[LAK with a full core hole on r²SCAN geometries] amorphous In-Ga-Zn oxide (In:Ga:Zn = 1:2:1), O atom (neighbours Ga at 1.82 Å (which has 4 O), In at 2.12 Å (6 O), In at 2.19 Å (5 O)), defect-free, quenched sample 8, 1 eV broadening, energy scale calibrated to ZnO's measured peak (remark: not checked against measurements; a learned potential made the glass): peak absorption cross section at the oxygen K edge (1st peak out of 3) = 0.96 Mb, oxygen K-edge photoabsorption cross section at peak 2 of 3 = 0.87 Mb, O K-edge XANES intensity at the top of peak 3 of 3 (as a cross section) = 0.38 Mb
[r²SCAN ΔSCF on r²SCAN+rVV10 geometries] hydroxylated α-Al2O3(0001), with 5.1 terminal OH and 5.1 bridging OH per nm², C atom (in C9H24HfN3; bonded to 3 H and N; one of 3 alike) of the adsorbed product of the step O-H* + Hf(NEtMe)4 → O-Hf(NEtMe)3* + HNEtMe, coverage 0.73 per nm² (remark: its lab check passed, but had no case like this; the product may have lower forms): C 1s core-level binding energy (CLBE, from the surface's pre-adsorption vacuum level, aligned to one measured peak) = 290.36 eV
[r²SCAN+rVV10] layered hexagonal phase of ZnO containing lithium at 25% and gallium at 25% of the cation sites, constrained to stay flat, 0 GPa, Zn24Li12Ga12O48 quasirandom supercell, single configuration (remark: the same calculation in HSE06 missed its lab check): theoretical bandgap (counting any defect levels) = 0.91 eV
[HSE06] m-ZrO2, defect pair of substitutional Mg on the Zr site and substitutional Ti on the Zr site, charge -1, spin 1/2, about C1 symmetry, nucleus: Zr with 7 O at 2.03 to 2.26 Å, 2.21 Å from the atom with the most spin (remark: this charge is never the stable one): ⁹¹Zr quadrupole coupling constant CQ = 19.5 MHz, ηQ = 0.59, Voronoi spin population of the atom = -0.012 electrons, site-projected net spin of s character (PAW sphere) = -0.002 electrons, atomic p spin population ρp (PAW sphere) = -0.001 electrons, d-orbital spin population in the atom's PAW sphere = -0.009 electrons
[PBEsol ΔSCF on r²SCAN+rVV10 geometries] amorphous HfO2 bearing 6.7 fluorine atoms per square nanometer, Si atom (in Cl3Si; bonded to 3 Cl, and to O of the surface) of reacted SiCl4 (split into Cl3Si (on O) and Cl (on Hf)), adsorbed at an areal density of 0.84/nm² (remark: not checked against measurements; one small patch, and a learned potential made the glass; the surface is metastable, as it has a lower form; other products may be lower): ΔEB(Si 2p3/2) relative to Si bound to 4 Cl in SiCl4(g) = -1.21 eV
[ωB97M-V//ωB97X-D3(BJ)] reactant complex of the gas-phase ligand exchange Rh(Me-amd)(CO)2 + AlCl3 → RhCl(CO)2 + Al(Me-amd)Cl2, singlet; Me-amd: N,N'-dimethylacetamidinate (remark: not checked against measurements): H − H(separated reactants) at 298 K = -179.2 kJ mol⁻¹
[RPBE ΔSCF on r²SCAN+rVV10 geometries] Cu(100) (clean surface), O atom (in OH; bonded to H, and to 4 Cu of the surface; one of 2 alike) of reacted H2O2 (split into 2 × OH (on Cu)), adsorbed at an areal density of 0.99/nm² (remark: other products may be lower): O 1s core-level binding energy (CLBE, Fermi-level reference, aligned to one measured peak) = 531.39 eV
[optB88-vdW on rev-vdW-DF2 geometries] uncoated θ-TaN(0001) whose outermost layer is Ta, ordered monolayer of the carboxylic acid C11H5F17O2 (R-COOH → RCOO* + ½ H2, R = 1H,1H,2H,2H-perfluorodecyl), 1-molecule cell, 3.36 molecules/nm² (remark: not checked against measurements; noisy by about 0.05 eV): work function of the surface without the monolayer = 5.26 eV
[RPBE//r²SCAN+rVV10] monolayer MoS2, with one top S in 16 missing, reaction TiCl4 → TiCl3* + Cl* (dissociative adsorption), 1.40 nm² cell (remark: r2SCAN+rVV10 missed its lab check on barriers; a spin crossing wasn't calculated; the saddle may be that of another motion): activation energy from the adsorbed state = 1.57 eV, ETS − E(separated reactants) = 1.87 eV, ΔE‡_overall, largest rise from any state to a subsequent one = 1.87 eV
[LDA] t-phase (P42/nmc) HfO2 containing 6.25 at.% La on a cation basis and compensating V_O on 1.56% of the O sites, with La successively filling adjacent cation planes parallel to (001) of the polar phase, fully relaxed Hf30La2O63 supercell (remark: the same calculation in r2SCAN+rVV10 missed its lab check; the tetragonal cell is distorted, and is tetragonal only on average; linear only in small fields): εr^S (static, mean) = 41.5, lowest principal static dielectric constant at constant strain = 24.7, intermediate principal static dielectric constant at constant strain = 27.4, largest principal static dielectric constant at fixed strain = 72.3
[rev-vdW-DF2] surface reaction H2O2(ads) → OOH(ads) + H(ads) on Rh(111) precovered with 1.9 ethylcyclopentadienyl groups per nm², surface cell area 1.57 nm² (remark: this method missed its lab check on clean surfaces' barriers; a reactant or product has no intact minimum; the clean surface's cell may differ in width; the clean surface's value is doubtful): transition-state destabilization relative to the clean surface, both energies referenced to the gas (positive = less stable) = 0.04 eV
[HISS] regular O atom near the interface of amorphous SiO2 on rutile SnO2(101), 0.3 Å into the rutile SnO2 from interface 1, total charge +1, reaction: O-H → H on another O, sought towards the channel's middle (remark: one path at one site in one model; not checked against measurements): reverse energy barrier = 1.27 eV
[TASK on r²SCAN geometries] Ge (Fd-3m) with V on 1.56% of the Ge sites (6.8×10²⁰ cm⁻³), periodic array of neutral dopants, at the undoped r2SCAN lattice, no spin-orbit coupling, conduction band edge taken at L (remark: not checked against measurements): majority-spin energy shift due to doping of the lowest-lying state of the split conduction band bottom = -0.030 eV, spectral weight of the lowest majority-spin level of the split conduction band minimum = 7 %, doping-induced shift of the second-lowest sublevel of the split conduction band edge (majority spin) = 0.050 eV, spectral weight of the second-lowest level into which the conduction band edge splits, majority spin = 69 %, change on doping of the energy of the third-lowest level split off the conduction band edge, majority-spin channel = 0.362 eV, spectral weight of the third-lowest level into which the conduction band edge splits, majority spin = 12 %
[PBEsol on r²SCAN+rVV10 geometries] a shorted capacitor of polar (Pca21) Hf0.5Zr0.5O2 (001) between Si-ended CoSi2(001) electrodes, 8 cation planes thick, ordered alloy, fluorite-type CoSi2 strained to fit the film, abrupt single-domain model, polarization counted from cubic fluorite, with 1/2 O removed for each outermost cation at its top interface, polarized away from the top interface (remark: not checked against measurements; the electrode is strained by up to 5.1%): top-interface CBO shift from the stoichiometric-interface value = 0.20 eV
[HSE06 ΔSCF on r²SCAN+rVV10 geometries] F-terminated α-cristobalite SiO2(101) (4.9 F/nm²), C atom (in C2H6N; bonded to 3 H and N; one of 2 alike) of reacted Zr(NMe2)4 (split into C6H18FN3Zr (with F from the slab, on O and Si) and C2H6N (on Si)), adsorbed at an areal density of 0.61/nm² (remark: not checked against measurements; other products may be lower): C 1s core-level shift (CLS) vs. gas-phase Zr(NMe2)4 C bonded to 3 H and N, mean of 8 alike atoms = 0.92 eV
[rev-vdW-DF2] bare (010) facet of the β polymorph of Ga2O3, ordered monolayer of the sulfonic acid C12H26O3S (R-SO3H → RSO3* + H*, R = dodecyl, H* on a surface anion), 2-molecule cell, 2.91 molecules/nm² (remark: this kind of calculation missed its lab check; such tilts were far too large): mean θ_tilt (tail axis to surface normal) = 57 deg
[r²SCAN+rVV10] BSG (Si30B8O72, B:Si = 4:15), one NH3 molecule, energetically preferred site in one glass model, centered 2.19 Å from the nearest atom of the unperturbed network, closest approach N–B at 1.67 Å, guest at rest (remark: the glass is a bond-switching model): 7th highest harmonic eigenfrequency of the guest with the glass immobilised = 860 cm-1, 8th highest harmonic eigenfrequency of the guest with the glass immobilised = 840 cm-1, 9th highest harmonic eigenfrequency of the guest with the glass immobilised = 450 cm-1, 10th highest harmonic eigenfrequency of the guest with the glass immobilised = 270 cm-1, 11th highest harmonic eigenfrequency of the guest with the glass immobilised = 250 cm-1, 12th highest harmonic eigenfrequency of the guest with the glass immobilised = 210 cm-1
[r²SCAN] RhSi in Pnma, Y on Si's site, rich limits set by the pure elements or spontaneous vacancies, ignoring other compounds (remark: not checked against measurements): dissolution energy of Y from bulk Y (Rh-rich) = 0.24 eV, dissolution energy of Y from bulk Y (Si-rich) = 1.94 eV
[r²SCAN] In2O3 in No. 206, bixbyite structure, shear on (011) along [1-11], other stress components relaxed: length of the most stretched In–O bond at 0% shear strain = 2.228 Å, length of the most stretched In–O bond at 1.4% shear strain = 2.237 Å, length of the most stretched In–O bond at 3.5% shear strain = 2.252 Å, length of the most stretched In–O bond at 7% shear strain = 2.281 Å, length of the most stretched In–O bond at 10.5% shear strain = 2.316 Å, length of the most stretched In–O bond at 14% shear strain = 2.363 Å
[PW6B95-D3(BJ)//ωB97X-D3(BJ)] protonolysis reaction InF3 + CH3C(O)OH → In(CH3C(O)O)F2 + HF in the gas phase (remark: the same calculation in ωB97M-V missed its lab check on activation energies; the saddle lies below the separated products): enthalpic barrier at 298 K from infinitely separated reactants along the singlet reaction path = -93.2 kJ mol⁻¹
[LAK on r²SCAN geometries] amorphous mixed oxide of indium, gallium and zinc in the atomic proportions 1:4:1, O atom (bonded to 1 In and 2 Ga; 2.60 Å from the defect) at an O vacancy holding one H (charge -1; as H on metal; the missing O was bonded to 2 Ga and 1 Zn; nearest metals Zn at 1.6 Å, Ga at 1.7 Å, Ga at 1.9 Å, Ga at 3.2 Å and Ga at 3.2 Å) (remark: such values missed their lab check; a learned potential made the glass; metals trap two of the electrons, and in HSE06 such forms are almost never as stable as charge +1): NQCC C_Q for ¹⁷O = 2.61 MHz
[rev-vdW-DF2 + harmonic transition-state theory] O in-diffusion at Ir(211) (stepped surface), 11 O adatoms per cell (15.1 per nm²), the least tightly bound one going from its lowest-energy absorbed state up to 2.15 Å deep to the lowest-energy one 2.15–4.3 Å deep, the rest staying on the surface (remark: not checked against measurements): log10 k (k in s⁻¹) at 200 °C = -26.5, log10 k (k in s⁻¹) at 300 °C = -19.6, log10 k (k in s⁻¹) at 400 °C = -14.7
[HISS] A-La2O3, substitutional C on the O site, spin-polarized, total moment 0 μB at charge state +6 and 1 μB at charge state +5, not the lowest-energy structure but a metastable one at charge state +5 (remark: it has rearranged away from the named sites; one charge is never the lowest (negative U); an unsure charge correction; such values missed their lab check): relaxation energy in charge state +6, from the equilibrium geometry of charge state +5 = 1.20 eV, relaxation energy in charge state +5, from the equilibrium geometry of charge state +6 = 1.24 eV
[r²SCAN] GaN in No. 186, substitutional Sc on the Ga site at a perfect basal ⟨a⟩ screw dislocation, Burgers vector 1/3⟨11-20⟩, line along ⟨11-20⟩, core structure: shuffle set, in the middle of a six-membered ring, one defect per 12.7 Å of line (remark: this method missed its lab check in Si): dislocation binding energy for a Fermi level 0.16 eV above the valence band maximum, positive if attractive = 1.00 eV, dislocation binding energy for a Fermi level 2.15 eV above the valence band maximum, positive if attractive = 1.00 eV
[HISS + transition-state theory with a kT/h prefactor] O vacancy near the interface of SiO2 deposited on the polar faces of Al0.25Ga0.75N, 1.1 Å into the amorphous SiO2 from interface 2, the N face, (000-1), of Al0.25Ga0.75N against SiO2, total charge 0, reaction: Si-Si + H2 → Si-H + H-Si (remark: one path at one site in one model; not checked against measurements): log₁₀ of the forward reaction rate (s⁻¹) including zero-point energy at 125 °C = -21.0, log₁₀ of the forward reaction rate (s⁻¹) including zero-point energy at 400 °C = -6.9, base-10 logarithm of the reverse rate constant (s⁻¹) including zero-point energy at 125 °C = -11.8, base-10 logarithm of the reverse rate constant (s⁻¹) including zero-point energy at 400 °C = -1.5
[r²SCAN+rVV10//rev-vdW-DF2] CH3C* → CH3* + C* on Al-terminated Ni2Al3(10-11) (remark: the same calculation in rev-vdW-DF2 missed its lab check): activation energy (Ea) relative to the adsorbed reactant state = 1.78 eV
[HISS] C on Si's site near the interface of nitrided SiO2 on the polar faces of 4H-SiC, interface 1 of nitrided SiO2 on Si-face 4H-SiC (0001), 5.8 Å into the 4H-SiC (remark: one site in one model; the same calculation in HSE06 missed its lab check): defect level (+1/0) above EV of 4H-SiC = 0.23 eV
[r²SCAN] a-In-Zn-O (cation ratio In:Zn = 1:3), Zn atom (bonded to 3 O; to 4 O without the defect; 2.02 Å from the defect) at an O vacancy holding one H (charge -1; as H on metal; the missing O was bonded to 3 In and 1 Zn; nearest metals Zn at 1.8 Å, In at 1.9 Å, Zn at 2.0 Å, In at 2.8 Å and In at 3.7 Å) (remark: such values missed their lab check; a learned potential made the glass; it may ionize in a larger cell; metals trap two of the electrons, and in HSE06 such forms are almost never as stable as charge +1; includes a lasting rearrangement of the glass): C_Q (e²qQ/h) of ⁶⁷Zn = 20.7 MHz, asymmetry parameter η of the electric field gradient tensor = 0.77
[r²SCAN ΔSCF] a-In-Zn-O (cation ratio In:Zn = 1:2), hydroxyl's O at interstitial H (charge +1) (remark: a learned potential made the glass; without the cell's charged background, about 0.2 eV higher per unit of positive charge; some sites aren't minima in HSE06; some sites include a lasting rearrangement of the glass): mean O 1s core-level binding-energy shift over 27 sites (relative to the O mean in the defect-free film) = 1.56 eV, lowest of 27 site-resolved oxygen 1s binding-energy shifts, with the oxygen mean in the defect-free film taken as zero = 0.76 eV, Eb(O 1s, highest of 27 sites) − Eb(O 1s, defect-free film mean) = 2.34 eV, O 1s core-level shift (CLS) averaged over the 3 sites with 2 In as bonded neighbours and referenced to the mean O binding energy in the defect-free film = 1.02 eV, O 1s core-level binding energy shift relative to the O average in the defect-free film, averaged over the 6 sites bonded to 2 In and 1 Zn = 1.58 eV, O 1s core-level binding energy shift relative to the O average in the defect-free film, averaged over the 9 sites bonded to 1 In and 2 Zn = 1.72 eV
[harmonic transition-state theory on rev-vdW-DF2] surface step Ru(acac)3* → Ru(acac)2* + acac* on a slab of Ru(0001) carrying 5.0 preadsorbed CH3 per nm², 1.59 nm² cell, acac: acetylacetonate (remark: this method missed its lab check on clean surfaces' barriers; the barrier may be too high, as the path starts above the reactants' lowest state; a lower path may have been missed; may be too fast, as any rise to the separated fragments isn't counted): log10 k_fwd (s⁻¹) at 200 °C = -6.5, log10 k_fwd (s⁻¹) at 300 °C = -2.7, log10 k_fwd (s⁻¹) at 400 °C = 0.0, log₁₀ of the reaction probability per gas-surface collision at 300 °C, without blocking by the layer = -16.3
[DD-RSH-CAM] alpha-As2Te3 in No. 12, substitutional Ca on the As site, 4i lattice site, nearest-neighbour shell of 3 Te atoms, mean separation 2.67 Å (remark: this method missed its lab check): most positive thermodynamically stable charge state = 0.00 e, lower limit of the stable charge states = -1 e
[rev-vdW-DF2] Si_Se defect in a free-standing GaSe monolayer (remark: a lower bound, as the guest's own compounds aren't counted; not checked against measurements): E_form of the neutral defect, Ga-rich, Si reference: diamond-structure bulk = 1.57 eV, E_form of the neutral defect, Se-rich, Si reference: diamond-structure bulk = 2.63 eV